formula, symmetry, method, result
(001) tetragonal Li2Ti2Sb2O surface, I4/mmm, DFT (r2SCAN), surface energy σ 0.3 J/m2
tetragonal SrZn4Ge3, P4/mmm, DFT (r2SCAN), bulk modulus B0 67 GPa
orthorhombic rubidium tetracyanoplatinate (Rb2Pt(CN)4), Imma, DFT (r2SCAN), formation energy per atom -0.3 eV per atom
orthorhombic Mo2O4(P2O7), Pnma, hybrid DFT (HSE06), calculated direct band gap 4.31 eV; calculated Eg (with SOC) 4.22 eV